First-principles data

At the LDA level, Al3Cu3Ag2 (space group #155) shows a DOS near EF (about ±0.2 eV) of 0.310 states/eV per atom.

At the r2SCAN+SOC level, CrTiAg2S4 (space group #10) (remark: doubtful) shows a DOS near EF (about ±0.2 eV) of 0.263 states/eV per atom, a largest local magnetic moment (spin contribution) of 2.855 μ_B and a maximum magnitude of the site-projected orbital moment of 0.019 μ_B.

At the PBEsol+SOC level, VMoS2Se2 (space group #156) (pressure: 2 GPa) shows a DOS near EF (about ±0.2 eV) of 0.341 states/eV per atom, a largest local magnetic moment (spin contribution) of 0.673 μ_B and a maximum magnitude of the site-projected orbital moment of 0.002 μ_B.

According to GAM, PtPd6Au (space group Fm-3m) has a DOS near EF (about ±0.2 eV) of 1.883 states/eV per atom.

At the r²SCAN level, AlPt2Mg (space group #139) shows a DOS near EF (about ±0.2 eV) of 0.234 states/eV per atom, an average band velocity magnitude at EF of 10.18 10⁵ m/s, a Drude plasma energy ħω_p averaged over directions of 7.203 eV, an ab-plane unscreened plasma frequency of 5.788 eV, a bare c-axis plasma frequency ωp,c of 9.414 eV and a directionally averaged resistivity–mean free path product of 11.74 10⁻¹⁶ Ω m².

At the GGA-PBEsol level, In2AuPt (space group #164) shows a DOS near EF (about ±0.2 eV) of 0.374 states/eV per atom, an average band velocity magnitude at EF of 9.879 10⁵ m/s, a VRH shear modulus G of 23.59 GPa, a VRH Young's modulus of 65.99 GPa, an elastic constant C11 of 119.4 GPa and an elastic constant C12 of 103.9 GPa.

According to HSE, SnTi (space group #191) has a DOS near EF (about ±0.2 eV) of 0.373 states/eV per atom, a spin polarisation of the electronic states near the Fermi level of -2.63 % and a largest local magnetic moment (spin contribution) of 0.791 μ_B.

At the LDA (VWN) level, Ir5Ta (space group #65) (under biaxial strain of +1.5% in the (001) plane, other dimensions fixed) shows a DOS near EF (about ±0.2 eV) of 0.652 states/eV per atom.

According to HSE, V3HfCN3 (space group #38) has a DOS near EF (about ±0.2 eV) of 0.343 states/eV per atom.

According to HSE, Y2Sc6C (space group Fm-3m) has a DOS near EF (about ±0.2 eV) of 1.157 states/eV per atom.

According to r2SCAN+SOC, MoWTiTa (space group #99) has a DOS near EF (about ±0.2 eV) of 1.222 states/eV per atom and an average band velocity magnitude at EF of 4.473 10⁵ m/s.

At the BEEF-vdW level, Mo4WNb (space group #156) shows a DOS near EF (about ±0.2 eV) of 0.505 states/eV per atom.

At the LDA level, MnAl (manganese aluminum) (space group #221) (biaxially strained by +0.8% in the (110) plane) shows a DOS near EF (about ±0.2 eV) of 1.092 states/eV per atom, an average band velocity magnitude at EF of 2.646 10⁵ m/s, a spin polarisation of the electronic states near the Fermi level of -82.52 %, a largest local magnetic moment (spin contribution) of 1.768 μ_B, a strain-induced change in total energy of 1.531 meV/atom and a mean in-plane stress σ∥ (positive = tensile) of 2.498 GPa. Measurements on unstrained MnAl (τ, P4/mmm) find an ordered moment of 1.94 μB (for Mn).

According to HISS, CdCa4As (space group #123) has a DOS near EF (about ±0.2 eV) of 0.300 states/eV per atom.

According to HSE, SnCoMg2 (space group #194) ([11-20] axis strained uniaxially by -1%) has a DOS near EF (about ±0.2 eV) of 0.382 states/eV per atom, a strain-induced change in total energy of 0.395 meV/atom and an applied uniaxial stress (σ > 0 for tension) of -0.841 GPa.

At the HSE level, InGa2PSb2 (space group P3m1) (at 4 GPa) shows a DOS near EF (about ±0.2 eV) of 0.043 states/eV per atom.

According to AM05, IrMo3 (space group #10) has a DOS near EF (about ±0.2 eV) of 0.985 states/eV per atom and an average band velocity magnitude at EF of 4.024 10⁵ m/s.

According to r2SCAN+rVV10, W2CuPt (space group Pmmm) has a DOS near EF (about ±0.2 eV) of 0.484 states/eV per atom and an average band velocity magnitude at EF of 5.307 10⁵ m/s.

At the vdW-DF-cx level, Fe2CaSiP (space group #107) shows a DOS near EF (about ±0.2 eV) of 0.858 states/eV per atom.

At the r²SCAN level, CuNiPtZr (space group #47) shows a DOS near EF (about ±0.2 eV) of 0.803 states/eV per atom, an average band velocity magnitude at EF of 2.970 10⁵ m/s, a Drude plasma energy ħω_p averaged over directions of 4.270 eV and a directionally averaged resistivity–mean free path product of 11.15 10⁻¹⁶ Ω m².

At the HSE level, Cu7Al (space group Fm-3m) shows a DOS near EF (about ±0.2 eV) of 0.172 states/eV per atom.

According to HSE, Ni3Ca (space group #166) (remark: doubtful: the cells may be in different spin or electronic states, so their differences needn't come from the stated change) has a DOS near EF (about ±0.2 eV) of 0.606 states/eV per atom.

At the LDA level, Ni2NbSi2 (space group #127) shows a DOS near EF (about ±0.2 eV) of 0.611 states/eV per atom.

At the HSE level, RuGe2Al6 (space group #189) shows a DOS near EF (about ±0.2 eV) of 0.216 states/eV per atom.